DFT results

Compound, System, Method, Remark, Result
reaction Ru(PhEt)(chd)* → Ru(cyclo[C(CH2CH2)CHCHCHCHCH])(chd)* + H* on Ru(10-15) precovered with 5.9 O per nm², "1.69 nm² cell, PhEt: ethylbenzene, chd: 1,3-cyclohexadiene", RPBE//rev-vdW-DF2, "a bond is so stretched that an adsorbate may be little more than its pieces; the layer rearranges into a higher form than its reference, and a lower one may exist; the search may have missed a lower arrangement of the layer; the reactant is unbound in this method, so this means little", activation energy from the adsorbed reactant 0.77 eV
reaction Ru(chd)(CO)3* → Ru(CO)3* + chd* on Al-terminated RuAl(100) precovered with 22.3 Ru per nm², "1.61 nm² cell, chd: 1,3-cyclohexadiene", RPBE//rev-vdW-DF2, "the surface itself rearranges; may include the slab's own magnetism; the layer rearranges into a higher form than its reference, and a lower one may exist; an adsorbate's ring lies on the surface, and has nearly left its metal; it may split as it lands; the barrier may be too high, as the path starts above the reactants' lowest state; the program warned about an electronic state; the search may have missed a lower arrangement of the layer", activation energy from the adsorbed reactant 0.14 eV
HCHO* → CH₂* + O* on Ir(111) already carrying 7.8 × 10¹⁴ CO/cm², lateral cell area: 1.03 nm², r2SCAN+rVV10//rev-vdW-DF2, "the same calculation in rev-vdW-DF2 missed its lab check on clean surfaces' barriers; the layer rearranges into a higher form than its reference, and a lower one may exist", "activation energy from the adsorbed reactant 1.14 eV; reverse E_a relative to isolated adsorbed products 1.11 eV; transition-state energy relative to the gas-phase reactant 0.19 eV; transition-state energy relative to that on the clean surface, both referenced to the gas phase 0.49 eV"
CH₃OH* → CH₂OH* + H* on Rh(111) precovered with 1.3 hfac nm⁻², "1.57 nm² cell, hfac: hexafluoroacetylacetonate", optB88-vdW//rev-vdW-DF2, the same calculation in rev-vdW-DF2 missed its lab check on clean surfaces' barriers, activation energy from the adsorbed reactant 0.89 eV; reverse E_a relative to isolated adsorbed products 0.75 eV
the reaction CH4* → CH3* + H* on Al-terminated γ-TiAl(110) precovered with 4.4 Al(CH3) per nm², 1.37 nm² cell, RPBE//rev-vdW-DF2, "the reactant is unbound in this method, so this means little", activation energy from the adsorbed reactant 2.07 eV
the reaction CH2C(O)CHC(CH)O* → CH2C(O)CHCO* + CH* on Pt(111), -, rev-vdW-DF2, this method missed its lab check, activation energy from the adsorbed reactant 0.82 eV
the reaction (Cp)* → cyclo[CCHCHCHCH]* + H* on Si-terminated NiSi2(111) precovered with 7.8 O per nm², 1.15 nm² cell, rev-vdW-DF2, this method missed its lab check on clean surfaces' barriers; the surface itself rearranges; the layer rearranges into a lower form than its reference; the layer has a lower arrangement that the search missed; counts from the reactant's rearranged layer; the search may have missed a lower arrangement of the layer; may include a further rebuilding of the surface, activation energy from the adsorbed reactant 1.57 eV
reaction HI* → H* + I* on Mo(110) precovered with 1.7 PhEt per nm², "1.75 nm² cell, PhEt: ethylbenzene", RPBE//rev-vdW-DF2, the search may have missed a lower arrangement of the layer; the saddle is mainly another motion than the bond's breaking, activation energy from the adsorbed reactant 0.03 eV; reverse E_a relative to isolated adsorbed products 2.60 eV
reaction AlCpI2* → AlI2* + (Cp)* on Al/Rh-terminated RhAl(110), -, RPBE//rev-vdW-DF2, "an adsorbate's ring lies on the surface, and has nearly left its metal; the barrier may be far too high, as the path may not begin at the reactant's lowest pose; only an estimate, as no saddle converged", activation energy from the adsorbed reactant 0.28 eV
reaction AlH(CH3)2* → AlH(CH3)* + CH3* on Al/Ni-terminated NiAl(110) precovered with 3.0 (EtCp) per nm², lateral cell area: 1.64 nm², RPBE//rev-vdW-DF2, the saddle has no imaginary mode on a rigid slab, activation energy from the adsorbed reactant 0.63 eV
reaction cyclo[CH₂CH₂CH₂CH₂CH]* → cyclo[CH₂CH₂CH₂CHCH]* + H* on Al/Cu-terminated η2-CuAl(001) (axes b < c < a), -, r2SCAN+rVV10//rev-vdW-DF2, the same calculation in rev-vdW-DF2 missed its lab check, activation energy from the adsorbed reactant 1.19 eV
elementary step CH₃CH₂C* → CH₃CHC* + H* on the Al/Cu-terminated θ-CuAl₂(101) surface, -, r2SCAN+rVV10//rev-vdW-DF2, the same calculation in rev-vdW-DF2 missed its lab check, activation energy from the adsorbed reactant 0.87 eV
the reaction Co(tmeda)Cl2* → Co(CH3N(CH3)CH2CHN(CH3)CH3)Cl2* + H* on Si-terminated CoSi2(111) precovered with 6.1 Co per nm², "1.49 nm² cell, tmeda: tetramethylethylenediamine", RPBE//rev-vdW-DF2, "an adsorbed state may be short-lived; the barrier may be too high, as the path starts above the reactants' lowest state", activation energy from the adsorbed reactant 1.66 eV
MoCl₄* → MoCl₃* + Cl* on the Si-terminated Mo₅Si₃(110) surface, -, r2SCAN+rVV10//rev-vdW-DF2, the same calculation in rev-vdW-DF2 missed its lab check; a bond is so stretched that an adsorbate may be little more than its pieces; the path may not begin at the reactant's pose; it probably has a faster way to split, activation energy from the adsorbed reactant 0.02 eV
Al(CH₃)₃* → Al(CH₃)₂* + CH₃* on Al-terminated Ni₂Al₃(101̄1), -, rev-vdW-DF2, this method missed its lab check; the saddle has no imaginary mode on a rigid slab, activation energy from the adsorbed reactant 0.00 eV; transition-state energy relative to the gas-phase reactant -1.17 eV
the reaction Co(iPr-amd)2* → Co(CH3CH(CH3)NC(CH3)NC(CH3)CH3)(iPr-amd)* + H* on Co/Si-terminated CoSi(100) precovered with 1.9 N(CH3)2 per nm², "1.56 nm² cell, iPr-amd: N,N'-diisopropylacetamidinate", rev-vdW-DF2, "this method missed its lab check on clean surfaces' barriers; close to its periodic image, so may depend on the cell's size; the barrier may be far too high, as the path may not begin at the reactant's lowest pose", activation energy from the adsorbed reactant 1.94 eV
the reaction Hf(cyclo[CCHCHCHCH])(Cp)* → Hf(Cp)* + cyclo[CCHCHCHCH]* on Si-terminated HfSi(210) (axes b < c < a), -, r2SCAN+rVV10//rev-vdW-DF2, the same calculation in rev-vdW-DF2 missed its lab check, activation energy from the adsorbed reactant 1.05 eV
the reaction Si3H8* → SiH3SiH2SiH2* + H* on Ni/Si-terminated NiSi(111) precovered with 8.6 CO per nm², 1.16 nm² cell, r2SCAN+rVV10//rev-vdW-DF2, "the same calculation in rev-vdW-DF2 missed its lab check on clean surfaces' barriers; the surface itself rearranges; the layer rearranges into a higher form than its reference, and a lower one may exist; the saddle is mainly another motion than the bond's breaking", activation energy from the adsorbed reactant 1.22 eV; reverse E_a relative to isolated adsorbed products 1.66 eV; transition-state energy relative to the gas-phase reactant 0.77 eV
the reaction Ru(cyclo[CCHCHCHCH])* → Ru* + cyclo[CCHCHCHCH]* on Ru/Si-terminated CsCl-type RuSi(110) precovered with 14.4 Si per nm², 0.97 nm² cell, r2SCAN+rVV10//rev-vdW-DF2, "the same calculation in rev-vdW-DF2 missed its lab check on clean surfaces' barriers; the surface itself rearranges; the layer rearranges into a higher form than its reference, and a lower one may exist; an adsorbed state may be short-lived; only an estimate, as no saddle converged", activation energy from the adsorbed reactant 2.35 eV
SiCl(CH₃)₃* dissociation into SiCl(CH₃)₂* and CH₃* on W(110), -, rev-vdW-DF2, "this method missed its lab check; the path may rise further; a lower path, on which other bonds change too, may exist; only an estimate, as no saddle converged; further bonds break past the saddle", activation energy from the adsorbed reactant 0.72 eV; transition-state energy relative to the gas-phase reactant 0.06 eV
reaction HfCp2(NH)Cl2* → Hf(HCl)Cp2NCl* on Hf/N-terminated HfN(100), -, optB88-vdW//rev-vdW-DF2, "the same calculation in rev-vdW-DF2 missed its lab check; the path's real top is probably higher; probably too high; only an estimate, as no saddle converged", activation energy from the adsorbed reactant 3.21 eV
the reaction cyclo[CH2CH2CH2CHCH]* → cyclo[CH2CH2CHCHCH]* + H* on Al-terminated D023-ZrAl3(110), -, rev-vdW-DF2, this method missed its lab check, activation energy from the adsorbed reactant 1.05 eV; transition-state energy relative to the gas-phase reactant 0.07 eV
surface reaction CH₃Cl_ads → CH₃_ads + Cl_ads on single-crystal Cu(111), -, r2SCAN+rVV10//rev-vdW-DF2, the same calculation in rev-vdW-DF2 missed its lab check, activation energy from the adsorbed reactant 0.58 eV; transition-state energy relative to the gas-phase reactant 0.13 eV